Simulation summary

A C_i center in monoclinic HfO2 (charge -1, spin 1/2, about C1 symmetry, nucleus: Hf with 7 O at 2.04 to 2.28 Å and 1 C at 2.51 Å, 2.51 Å from the atom with the most spin) was studied in HSE (remark: this charge is never the stable one), where its site spin magnetisation (Voronoi-cell integration) equals 0.072 electrons, its site-projected net spin of p character (PAW sphere) equals 0.001 electrons and its atomic d spin population ρd (PAW sphere) equals 0.062 electrons.

Within r2SCAN on HSE06 geometries, the (B_Si + O_i) complex in 4H-SiC (4H polytype, charge 0, spin 1/2, on the hexagonal site of Si, about C1 symmetry, nucleus: Si with 4 C at 1.86 to 1.91 Å, 1.86 Å from the atom with the most spin) is found to have a site spin magnetisation (Voronoi-cell integration) of -0.005 electrons.

Within PBEsol on HSE06 geometries, a Cr_i center in diamond cubic Si [Fd-3m, No. 227] (charge +1, spin 5/2, about Td symmetry, nucleus: Si with 4 Si at 2.33 to 2.42 Å and 1 Cr at 2.47 Å, 2.47 Å from the atom with the most spin, mean of 4 alike) is found to have a site spin magnetisation (Voronoi-cell integration) of 0.129 electrons.

Within r2SCAN on HSE06 geometries, the (N_O + N_O) complex in α-quartz SiO2 [P3221, No. 154] (charge +1, spin 1/2, about C1 symmetry, nucleus: Si with 3 O at 1.58 to 1.61 Å and 1 N at 1.81 Å, 1.81 Å from the atom with the most spin) is found to have a site spin magnetisation (Voronoi-cell integration) of 0.004 electrons.

A Ge_Si center in beta-Si3N4 [P63/m, No. 176] (charge -1, spin 1/2, about Cs symmetry, nucleus: Si with 4 N at 1.70 to 1.75 Å, 3.15 Å from the atom with the most spin) was studied in PBEsol on HSE06 geometries (remark: this charge is never the stable one), where its site spin magnetisation (Voronoi-cell integration) equals 0.009 electrons.